First-principles data

crystal  case  theory  remark  result
reaction AlH2(Cp)* → AlH(Cp)* + H* on Al-terminated RuAl(100)  -  harmonic transition-state theory on r2SCAN+rVV10//rev-vdW-DF2  the same calculation in rev-vdW-DF2 missed its lab check on barriers; the saddle has no imaginary mode on a rigid slab  200 °C forward rate constant, log10(k/s⁻¹) 1.6; 300 °C forward rate constant, log10(k/s⁻¹) 3.6; 400 °C forward rate constant, log10(k/s⁻¹) 5.1; 300 °C reverse rate constant per site at unit coverages, log10(k/s⁻¹) 11.1; log10 of the probability of reaction per surface impingement from the gas at 300 °C 0.0
Ti(NH3)F* → Ti(NH3)* + F* on N/Ti-terminated TiN(100)  -  harmonic transition-state theory on r2SCAN+rVV10//rev-vdW-DF2  the same calculation in rev-vdW-DF2 missed its lab check on barriers  200 °C forward rate constant, log10(k/s⁻¹) 0.3; 300 °C forward rate constant, log10(k/s⁻¹) 2.7; 400 °C forward rate constant, log10(k/s⁻¹) 4.3
reaction Ru(cymene)(tmm)* + O* → Ru(cymene)* + CH2C(CH2)CH2O* on Ru(0001) precovered with 7.5 O per nm²  1.59 nm² cell, cymene: p-cymene, tmm: trimethylenemethane  harmonic transition-state theory on RPBE//rev-vdW-DF2  only an estimate, as no saddle converged; may be too fast, as any rise to the separated fragments isn't counted  log10 of the forward rate constant in s⁻¹ at 200 °C, per site at unit coverages 3.3; log10 of the forward rate constant in s⁻¹ at 300 °C, per site at unit coverages 4.9; log10 of the forward rate constant in s⁻¹ at 400 °C, per site at unit coverages 6.1
dissociation of adsorbed PF3 into adsorbed PF2 and an adsorbed F atom on Si-terminated MnP-type RhSi(011) (axes b < a < c)  -  harmonic transition-state theory on rev-vdW-DF2  this method missed its lab check on barriers  200 °C forward rate constant, log10(k/s⁻¹) 7.5; 300 °C forward rate constant, log10(k/s⁻¹) 8.4; 400 °C forward rate constant, log10(k/s⁻¹) 9.0; 300 °C reverse rate constant per site at unit coverages, log10(k/s⁻¹) 0.8; log10 of the probability of reaction per surface impingement from the gas at 300 °C 0.0
reaction RuH* + H* → Ru* + H2* on Ru/Si-terminated CsCl-type RuSi(110)  -  harmonic transition-state theory on rev-vdW-DF2  this method missed its lab check on barriers; a lower path, on which other bonds change too, may exist  log10 of the forward rate constant in s⁻¹ at 200 °C, per site at unit coverages -2.4; log10 of the forward rate constant in s⁻¹ at 300 °C, per site at unit coverages 0.2; log10 of the forward rate constant in s⁻¹ at 400 °C, per site at unit coverages 2.0; 300 °C reverse rate constant per site at unit coverages, log10(k/s⁻¹) 3.6
reaction TiCl4* → TiCl3* + Cl* on Si-terminated C54-TiSi2(111) precovered with 5.9 Cl per nm²  1.36 nm² of surface per periodic cell  harmonic transition-state theory on r2SCAN+rVV10//rev-vdW-DF2  the same calculation in rev-vdW-DF2 missed its lab check on clean surfaces' barriers; the surface itself rearranges; the layer rearranges into a higher form than its reference, and a lower one may exist; may be too fast, as any rise to the separated fragments isn't counted  200 °C forward rate constant, log10(k/s⁻¹) 5.3; 300 °C forward rate constant, log10(k/s⁻¹) 6.6; 400 °C forward rate constant, log10(k/s⁻¹) 7.6
decomposition of adsorbed SiH2CH2CHCH2 to adsorbed CH2CHCH2 and adsorbed SiH2 on Co/Si-terminated CoSi(100)  -  harmonic transition-state theory on rev-vdW-DF2  this method missed its lab check on barriers  200 °C forward rate constant, log10(k/s⁻¹) 2.4; 300 °C forward rate constant, log10(k/s⁻¹) 4.2; 400 °C forward rate constant, log10(k/s⁻¹) 5.5; 300 °C reverse rate constant per site at unit coverages, log10(k/s⁻¹) 6.8
BH3* + Cl* → BH2* + HCl* on Rh(111) predosed to 6.0 Cl per nm²  1.01 nm² of surface per periodic cell  harmonic transition-state theory on optB88-vdW//rev-vdW-DF2  the same calculation in rev-vdW-DF2 missed its lab check on clean surfaces' barriers; the barrier may be too high, as the path starts above the reactants' lowest state; the layer rearranges into a higher form than its reference, and a lower one may exist; only an estimate, as no saddle converged  log10 of the forward rate constant in s⁻¹ at 200 °C, per site at unit coverages 1.2; log10 of the forward rate constant in s⁻¹ at 300 °C, per site at unit coverages 3.3; log10 of the forward rate constant in s⁻¹ at 400 °C, per site at unit coverages 4.8; 300 °C reverse rate constant per site at unit coverages, log10(k/s⁻¹) 5.3
surface reaction SiBr2N(CH3)2(ad) → N(CH3)2(ad) + SiBr2(ad) on Si-terminated MoSi2(10-11) (hexagonal phase)  -  harmonic transition-state theory on r2SCAN+rVV10//rev-vdW-DF2  the same calculation in rev-vdW-DF2 missed its lab check on barriers; the saddle has no imaginary mode on a rigid slab; the barrier may be too low, as DFT didn't follow the whole path  200 °C forward rate constant, log10(k/s⁻¹) 8.5; 300 °C forward rate constant, log10(k/s⁻¹) 9.3; 400 °C forward rate constant, log10(k/s⁻¹) 9.9; 300 °C reverse rate constant per site at unit coverages, log10(k/s⁻¹) 5.8
H–N bond cleavage in adsorbed NH on Cu(111), leaving H* and N*  -  harmonic transition-state theory on optB88-vdW//rev-vdW-DF2  the same calculation in rev-vdW-DF2 missed its lab check on barriers  200 °C forward rate constant, log10(k/s⁻¹) -8.1; 300 °C forward rate constant, log10(k/s⁻¹) -4.3; 400 °C forward rate constant, log10(k/s⁻¹) -1.7; 300 °C reverse rate constant per site at unit coverages, log10(k/s⁻¹) 6.0
Me-amd* + CH3CH2OH* → HMe-amd* + CH3CH2O* on the Ir(111) surface  HMe-amd: N,N'-dimethylacetamidine, Me-amd: N,N'-dimethylacetamidinate  harmonic transition-state theory on RPBE//rev-vdW-DF2  -  log10 of the forward rate constant in s⁻¹ at 200 °C, per site at unit coverages 3.1; log10 of the forward rate constant in s⁻¹ at 300 °C, per site at unit coverages 4.6; log10 of the forward rate constant in s⁻¹ at 400 °C, per site at unit coverages 5.6; 300 °C reverse rate constant per site at unit coverages, log10(k/s⁻¹) 13.1
the reaction Al(CH3)2(Cp)* → Al(CH3)2* + (Cp)* on Al-terminated γ-TiAl(110)  -  harmonic transition-state theory on rev-vdW-DF2  this method missed its lab check on barriers; only an estimate, as no saddle converged; further bonds break past the saddle  200 °C forward rate constant, log10(k/s⁻¹) 9.1; 300 °C forward rate constant, log10(k/s⁻¹) 9.7; 400 °C forward rate constant, log10(k/s⁻¹) 10.2; 300 °C reverse rate constant per site at unit coverages, log10(k/s⁻¹) 7.2; log10 of the probability of reaction per surface impingement from the gas at 300 °C -0.2
the reaction CFO* → CF* + O* on Mo(110)  -  harmonic transition-state theory on RPBE//rev-vdW-DF2  -  200 °C forward rate constant, log10(k/s⁻¹) 9.4; 300 °C forward rate constant, log10(k/s⁻¹) 10.0; 400 °C forward rate constant, log10(k/s⁻¹) 10.4; 300 °C reverse rate constant per site at unit coverages, log10(k/s⁻¹) -3.7
elementary step SiCl3OH* + * → SiCl2OH* + Cl* on tetragonal WSi2(112) with Si termination  -  harmonic transition-state theory on optB88-vdW//rev-vdW-DF2  the same calculation in rev-vdW-DF2 missed its lab check on barriers  200 °C forward rate constant, log10(k/s⁻¹) 5.7; 300 °C forward rate constant, log10(k/s⁻¹) 6.8; 400 °C forward rate constant, log10(k/s⁻¹) 7.6; 300 °C reverse rate constant per site at unit coverages, log10(k/s⁻¹) -3.4; log10 of the probability of reaction per surface impingement from the gas at 300 °C -5.0
cyclo[CCCHCHCH]* → CCHCHCHC* on the Al/Ir-terminated (110) surface of IrAl  -  harmonic transition-state theory on RPBE//rev-vdW-DF2  the barrier may be too low, as DFT didn't follow the whole path  200 °C forward rate constant, log10(k/s⁻¹) 4.1; 300 °C forward rate constant, log10(k/s⁻¹) 5.7; 400 °C forward rate constant, log10(k/s⁻¹) 6.8; log10 of the reverse rate constant in s⁻¹ at 300 °C 2.6
reaction Sc(CH3NC(CH3)NCH2)(Me-amd)* → Sc(Me-amd)* + CH3NC(CH3)NCH2* on Sc/Si-terminated ScSi(010) (axes c < a < b)  Me-amd: N,N'-dimethylacetamidinate  harmonic transition-state theory on r2SCAN+rVV10//rev-vdW-DF2  the same calculation in rev-vdW-DF2 missed its lab check on barriers; the program warned about an electronic state  200 °C forward rate constant, log10(k/s⁻¹) -9.6; 300 °C forward rate constant, log10(k/s⁻¹) -5.8; 400 °C forward rate constant, log10(k/s⁻¹) -3.0; 300 °C reverse rate constant per site at unit coverages, log10(k/s⁻¹) 8.2
C2* → 2 C* on the Si-terminated CoSi2(111) surface  -  harmonic transition-state theory on r2SCAN+rVV10//rev-vdW-DF2  the same calculation in rev-vdW-DF2 missed its lab check on barriers; the saddle has no imaginary mode on a rigid slab; the barrier may be too low, as DFT didn't follow the whole path  200 °C forward rate constant, log10(k/s⁻¹) -11.2; 300 °C forward rate constant, log10(k/s⁻¹) -7.0; 400 °C forward rate constant, log10(k/s⁻¹) -4.1
W(OH)Cl4* → WOCl4* + H* on W(110)  -  harmonic transition-state theory on r2SCAN+rVV10//rev-vdW-DF2  the same calculation in rev-vdW-DF2 missed its lab check on barriers  200 °C forward rate constant, log10(k/s⁻¹) 6.5; 300 °C forward rate constant, log10(k/s⁻¹) 7.7; 400 °C forward rate constant, log10(k/s⁻¹) 8.6; 300 °C reverse rate constant per site at unit coverages, log10(k/s⁻¹) -1.2
the reaction Ni(Me-amd)* → Ni(CH3NC(CH3)NCH2)* + H* on Al/Ni-terminated NiAl(110)  Me-amd: N,N'-dimethylacetamidinate  harmonic transition-state theory on RPBE//rev-vdW-DF2  -  200 °C forward rate constant, log10(k/s⁻¹) 0.0; 300 °C forward rate constant, log10(k/s⁻¹) 2.2; 400 °C forward rate constant, log10(k/s⁻¹) 3.8; 300 °C reverse rate constant per site at unit coverages, log10(k/s⁻¹) 6.9
reaction cyclo[C(CH3)CH2CH2CHCH]* → MeCpH* + H* on Al/Sc-terminated Al3Sc(111)  MeCpH: 1-methylcyclopentadiene  harmonic transition-state theory on optB88-vdW//rev-vdW-DF2  the same calculation in rev-vdW-DF2 missed its lab check on barriers  200 °C forward rate constant, log10(k/s⁻¹) 7.0; 300 °C forward rate constant, log10(k/s⁻¹) 8.2; 400 °C forward rate constant, log10(k/s⁻¹) 9.0; 300 °C reverse rate constant per site at unit coverages, log10(k/s⁻¹) 6.4
CHCHCHCHCHO* → CHCHCHCHCO* + H* on Co(0001)  -  harmonic transition-state theory on rev-vdW-DF2  this method missed its lab check on barriers  200 °C forward rate constant, log10(k/s⁻¹) 11.2; 300 °C forward rate constant, log10(k/s⁻¹) 11.5; 400 °C forward rate constant, log10(k/s⁻¹) 11.8; 300 °C reverse rate constant per site at unit coverages, log10(k/s⁻¹) 9.3
the reaction CH2CHCHCH* → CHCHCHCH* + H* on Al-terminated θ-CuAl2(001)  -  harmonic transition-state theory on optB88-vdW//rev-vdW-DF2  the same calculation in rev-vdW-DF2 missed its lab check on barriers  200 °C forward rate constant, log10(k/s⁻¹) 0.8; 300 °C forward rate constant, log10(k/s⁻¹) 3.0; 400 °C forward rate constant, log10(k/s⁻¹) 4.5; 300 °C reverse rate constant per site at unit coverages, log10(k/s⁻¹) 6.9
the reaction Al(CH3)ClF* → Al(CH3)Cl* + F* on Al-terminated Al3Ti(110)  -  harmonic transition-state theory on rev-vdW-DF2  this method missed its lab check on barriers  200 °C forward rate constant, log10(k/s⁻¹) 7.1; 300 °C forward rate constant, log10(k/s⁻¹) 8.1; 400 °C forward rate constant, log10(k/s⁻¹) 8.8; 300 °C reverse rate constant per site at unit coverages, log10(k/s⁻¹) 11.4; log10 of the probability of reaction per surface impingement from the gas at 300 °C 0.0
the reaction AlF3* → AlF2* + F* on Al-terminated Al3Ta(110)  -  harmonic transition-state theory on rev-vdW-DF2  this method missed its lab check on barriers  200 °C forward rate constant, log10(k/s⁻¹) 5.1; 300 °C forward rate constant, log10(k/s⁻¹) 6.6; 400 °C forward rate constant, log10(k/s⁻¹) 7.6; 300 °C reverse rate constant per site at unit coverages, log10(k/s⁻¹) 13.1; log10 of the probability of reaction per surface impingement from the gas at 300 °C 0.0